First-principles data

[DFT (r2SCAN)] AlLaLi₂O₄ (space group I4̄2m, No. 121): electric field gradient Vzz at O = -0.65 ×10²¹ V/m², EFG asymmetry parameter η at the O site = 0.95, abs(CQ) for O = 0.402 MHz, highest-frequency O NQR line = 0.107 MHz
[r2SCAN+U] Li₂CoPO₄F (space group Pnma, No. 62): largest local spin moment inside an integration sphere = 2.61 μB, average spin splitting in the highest 1 eV of occupied states = 0.007 eV, splitting between spin-up and spin-down bands averaged over the bottom 1 eV of empty states = 0.002 eV, energy of the most stable non-altermagnetic spin configuration with respect to the most stable altermagnetic one = 0.6 meV per magnetic atom
[DFT (r2SCAN)] Al₇Ta (space group Fm3̄m, No. 225): imaginary part of the dielectric constant due to interband transitions at 3 eV = 19, imaginary part of the dielectric constant due to interband transitions at 5 eV = 8.3
[r2SCAN+U] URb₂Cl₄F₂ (space group C2/m, No. 12): number of electrons in occupied 3p states per Cl atom = 5.5, barycentre of the filled part of the Cl 3p band referenced to the valence band edge Ev = -2.66 eV, number of electrons in occupied 2p states per F atom = 5.4, barycentre of the filled part of the F 2p band referenced to the valence band edge Ev = -4.96 eV
[DFT (r2SCAN)] CaMg2Ag (space group Cmcm): width of the photon-energy range with hyperbolic dispersion = 0.00 eV, average interband dielectric loss factor ε″ over the 800–2500 nm band = 35
[DFT (r2SCAN)] Ga₂BaO₄ (space group P6₃22, No. 182): average atomic basin volume of barium from Bader analysis = 26.2 Å³, average atomic basin volume of gallium from Bader analysis = 9.0 Å³, average atomic basin volume of oxygen from Bader analysis = 16.4 Å³
[r2SCAN+rVV10] orthorhombic SiP₂ (space group Pnma, No. 62): elastic stiffness C44 = 10.9 GPa, elastic stiffness C55 = 16.9 GPa, elastic stiffness C66 = 46.2 GPa
[DFT (r2SCAN)] La₅Ge₂Bi (space group I4/mcm, No. 140): d ln M/d ln V = 1.20, modulus of hydrostatic compression = 47.2 GPa